Computed values

When AsPSi₂TaV (space group P4mm) is calculated with r2SCAN+SOC, the density of states N(E) averaged over approximately EF ± 0.4 eV is 0.239 states/eV per atom.
We ran DFT-PBEsol on Ba3Ag4In2 (space group C2/m) and found that its density of states N(E) averaged over approximately EF ± 0.4 eV is 0.673 states/eV per atom.
We ran DFT (LDA) on a Sn-on-Al substitution in Heusler AlCu₂Ti (1 out of 8) and found that its density of states N(E) averaged over approximately EF ± 0.4 eV is 0.509 states/eV per atom.
We ran DFT-PBEsol on a neutral vacancy on the Ni sublattice (12-fold site) in B₂Ni₇Sc₃ (space group C2/m) (36-atom supercell) and found that its density of states N(E) averaged over approximately EF ± 0.4 eV is 0.598 states/eV per atom.
We ran HISS on a Ge-on-C substitution in CN₃Zr₄ (space group P4/mmm) (1 out of 4) and found that its density of states N(E) averaged over approximately EF ± 0.4 eV is 0.246 states/eV per atom.
We ran r2SCAN+rVV10 on W substituting for V (site 1 of 2) in TiTaV2O6 (space group R3) (1 in 8) (remark: doubtful: the average over energy may be far from the value at the Fermi level itself, and can even change the other way) and found that its density of states N(E) averaged over approximately EF ± 0.4 eV is 0.279 states/eV per atom.
When a neutral vacancy on the S sublattice in PdS (palladium(II) sulfide) (space group P3̄m1) ((0001)-oriented, in-plane biaxial strain of +2%, supercell size 36 atoms) is calculated with DFT-PBEsol, the density of states N(E) averaged over approximately EF ± 0.4 eV is 0.579 states/eV per atom.
When a neutral vacancy on the La sublattice (next to 4 La and 12 Rh) in La₃Rh₈Sr (space group R3m) (36-atom supercell) is calculated with BEEF-vdW, the density of states N(E) averaged over approximately EF ± 0.4 eV is 0.921 states/eV per atom.
We ran DFT-r2SCAN on W3SnS4Se4 (space group Pm) and found that its density of states N(E) averaged over approximately EF ± 0.4 eV is 0.206 states/eV per atom.
We ran BEEF-vdW on IrGa2 (space group P-62m) and found that its density of states N(E) averaged over approximately EF ± 0.4 eV is 0.323 states/eV per atom.
When a Cd-on-Nb substitution (site 2 of 2) in NbPt₃ (space group P2₁/m) (1 out of 8) is calculated with GAM, the density of states N(E) averaged over approximately EF ± 0.4 eV is 0.612 states/eV per atom.
When α-Cu3V2O8 (space group P-1) is calculated with DFT-PBEsol, the density of states N(E) averaged over approximately EF ± 0.4 eV is 0.319 states/eV per atom, the near-EF spin polarization is -37.35 % and the largest local spin magnetic moment μ_spin is 0.505 μB.
We ran DFT-r2SCAN on a neutral Fe-on-Al antisite (14-fold site) in NdFe4Al8 (space group I4/mmm) (26-atom cell) and found that its density of states N(E) averaged over approximately EF ± 0.4 eV is 0.545 states/eV per atom, its near-EF spin polarization is -25.07 %, its total spin magnetic moment of the cell is 23.59 μB and its largest local spin magnetic moment μ_spin is 2.796 μB.
We ran DFT-r2SCAN on a Sn-on-Al substitution (4-fold site) in Al₉Pd₂Sr₃ (space group Immm) (3.7% Sn doping) (remark: doubtful: the cells may differ in a second way, such as a distortion that only some of them made, so their differences needn't come from the stated change) and found that its density of states N(E) averaged over approximately EF ± 0.4 eV is 0.350 states/eV per atom.
When a neutral Ge antisite on the Au site (next to 10 Au and 2 Ge) in Au₈Ge (space group I4/mmm) (27-atom supercell) is calculated with DFT-PBEsol, the density of states N(E) averaged over approximately EF ± 0.4 eV is 0.351 states/eV per atom.
When Zn substituting for Pt (next to 3 Ag and 9 Pt) in Pt3Ag2 (space group P-3m1) (1 in 21) is calculated with DFT-PBEsol, the density of states N(E) averaged over approximately EF ± 0.4 eV is 0.739 states/eV per atom.
We ran DFT-PBEsol on AlHf₂Si₂ (space group Immm) and found that its density of states N(E) averaged over approximately EF ± 0.4 eV is 0.415 states/eV per atom.
We ran HSEsol on a neutral Rh-on-Sn antisite (next to 5 Ca, 2 Pd, 1 Rh and 4 Sn) in Ca2RhPdSn4 (space group Amm2) (32-atom cell) and found that its density of states N(E) averaged over approximately EF ± 0.4 eV is 0.338 states/eV per atom.
When a neutral vacancy on the W sublattice (site 2 of 2) in C₅Ta₂W₃ (space group P6̄m2) (40-atom supercell) is calculated with v2-sregTM, the density of states N(E) averaged over approximately EF ± 0.4 eV is 0.436 states/eV per atom.
When La2Pd4Ge3Si (space group P-4m2) is calculated with DFT-PBEsol, the density of states N(E) averaged over approximately EF ± 0.4 eV is 0.549 states/eV per atom.
When a Pd-on-Cu substitution in CuGaPt₂Sr (space group I4̄m2) (1 out of 5) is calculated with DFT-HSE06, the density of states N(E) averaged over approximately EF ± 0.4 eV is 0.327 states/eV per atom.
We ran vdW-DF3-opt1 on a two-dimensional crystal of SSe₃SnTa and found that its density of states N(E) averaged over approximately EF ± 0.4 eV is 0.336 states/eV per atom.
When a neutral vacancy on the Ge sublattice (next to 1 Ge and 4 Ru) in Ge₄La₂RhRu₃ (space group P4̄m2) (30-atom supercell) is calculated with DFT-HSE06, the density of states N(E) averaged over approximately EF ± 0.4 eV is 0.423 states/eV per atom.
When a neutral vacancy on the Sr sublattice in O₃SrTc (space group Imma) (30-atom supercell) is calculated with DFT-PBEsol, the density of states N(E) averaged over approximately EF ± 0.4 eV is 0.591 states/eV per atom.
We ran DFT (LDA) on a Sn-on-As substitution in AsGa₂In₂N₃ (space group P3m1) (1 out of 4) (remark: doubtful) and found that its density of states N(E) averaged over approximately EF ± 0.4 eV is 0.116 states/eV per atom.
We ran HSE12 on a Hg-on-Zn substitution in CaCu₈Zn₄ (space group C2/m) (1 out of 8) and found that its density of states N(E) averaged over approximately EF ± 0.4 eV is 0.269 states/eV per atom.
When a B-on-C substitution (next to 2 Nb and 4 Zr) in C₄NbZr₃ (space group Cmmm) (4.17% B doping) is calculated with mBEEF, the density of states N(E) averaged over approximately EF ± 0.4 eV is 0.212 states/eV per atom.
We ran DFT-r2SCAN on ZrTaNb2 (space group P4/mmm) and found that its density of states N(E) averaged over approximately EF ± 0.4 eV is 1.413 states/eV per atom.
When a Si-on-Al substitution (next to 7 Ag and 5 Al) in Ag₅Al₇ (space group P2/m) (1 out of 14) is calculated with TM, the density of states N(E) averaged over approximately EF ± 0.4 eV is 0.327 states/eV per atom.
We ran BEEF-vdW on a neutral Au vacancy (8-fold site) in Sc4PtAu3 (space group Pmmm) (32-atom cell) and found that its density of states N(E) averaged over approximately EF ± 0.4 eV is 0.859 states/eV per atom.
When Se₇TaTeZr₃ (space group Cm) is calculated with r2SCAN+D3(BJ), the density of states N(E) averaged over approximately EF ± 0.4 eV is 0.315 states/eV per atom.
When La₆PSb₅ (space group C2/m) is calculated with r2SCAN+SOC, the density of states N(E) averaged over approximately EF ± 0.4 eV is 0.140 states/eV per atom.